DFT results

[r2SCAN+rVV10 shifted to the HSE06 gap] RhSeBr (P21/m, #11): refractive index in the long-wavelength limit = 3.10, electronic part of the relative permittivity (εel) = 9.63, real refractive index (589 nm) = 3.96, static electronic birefringence = 0.432, 589 nm birefringence = 0.358, direct absorption onset at α = 1 μm⁻¹ = 1.85 eV
[r2SCAN+U shifted to the HSE06 gap] CoAl2TeO8 (Cmmm, #65): refractive index in the long-wavelength limit = 2.28, electronic part of the relative permittivity (εel) = 5.21, real refractive index (589 nm) = 2.69, static electronic birefringence = 0.496, 589 nm birefringence = 1.231, direct absorption onset at α = 1 μm⁻¹ = 2.35 eV
[r2SCAN+rVV10 shifted to the HSE06 gap] AuP10 (P-1): refractive index in the long-wavelength limit = 3.21, electronic part of the relative permittivity (εel) = 10.3, real refractive index (589 nm) = 3.82, static electronic birefringence = 0.433, 589 nm birefringence = 0.941, direct absorption onset at α = 1 μm⁻¹ = 1.69 eV
[r2SCAN+rVV10 shifted to the HSE06 gap] C12H12Br2CuN2 (C2/c, #15): refractive index in the long-wavelength limit = 1.85, electronic part of the relative permittivity (εel) = 3.41, real refractive index (589 nm) = 1.90, static electronic birefringence = 0.376, 589 nm birefringence = 0.420, Abbe coefficient = 21
[r2SCAN+rVV10 shifted to the HSE06 gap] PrLuSe3 (Cmcm, #63): refractive index in the long-wavelength limit = 2.74, electronic part of the relative permittivity (εel) = 7.53, real refractive index (589 nm) = 3.11, static electronic birefringence = 0.088, 589 nm birefringence = 0.224, direct absorption onset at α = 1 μm⁻¹ = 2.13 eV
[r2SCAN+U shifted to the HSE06 gap] MnV2TeO7 (P-1, #2): refractive index in the long-wavelength limit = 2.13, electronic part of the relative permittivity (εel) = 4.53, real refractive index (589 nm) = 2.23, static electronic birefringence = 0.169, 589 nm birefringence = 0.232, Abbe coefficient = 12
[r2SCAN shifted to the HSE06 gap] NaIrTl2H6 (P-3m1, #164): refractive index in the long-wavelength limit = 2.30, electronic part of the relative permittivity (εel) = 5.28, real refractive index (589 nm) = 2.44, static electronic birefringence = 0.162, 589 nm birefringence = 0.178, Abbe coefficient = 12
[r2SCAN+rVV10 shifted to the HSE06 gap] C2H10GaN (C2/c, #15): refractive index in the long-wavelength limit = 1.62, electronic part of the relative permittivity (εel) = 2.61, real refractive index (589 nm) = 1.64, static electronic birefringence = 0.026, 589 nm birefringence = 0.028, Abbe coefficient = 42
[r2SCAN+rVV10 shifted to the HSE06 gap] Rb2Ba3Br8 (C2/m): refractive index in the long-wavelength limit = 1.62, electronic part of the relative permittivity (εel) = 2.63, real refractive index (589 nm) = 1.65, static electronic birefringence = 0.016, 589 nm birefringence = 0.017, Abbe coefficient = 35
[r2SCAN+U shifted to the HSE06 gap] Na3Mg2MoO6 (C2/m, #12): refractive index in the long-wavelength limit = 1.96, electronic part of the relative permittivity (εel) = 3.84, real refractive index (589 nm) = 2.09, static electronic birefringence = 0.145, 589 nm birefringence = 0.294, direct absorption onset at α = 1 μm⁻¹ = 2.02 eV
[r2SCAN shifted to the HSE06 gap] K5AmO6 (C2/m, #12): refractive index in the long-wavelength limit = 1.89, electronic part of the relative permittivity (εel) = 3.57, real refractive index (589 nm) = 2.10, static electronic birefringence = 0.029, 589 nm birefringence = 0.136, direct absorption onset at α = 1 μm⁻¹ = 2.12 eV
[r2SCAN shifted to the HSE06 gap] LaCrO4F (C2/m, #12): refractive index in the long-wavelength limit = 1.90, electronic part of the relative permittivity (εel) = 3.62, real refractive index (589 nm) = 1.97, static electronic birefringence = 0.099, 589 nm birefringence = 0.111, Abbe coefficient = 19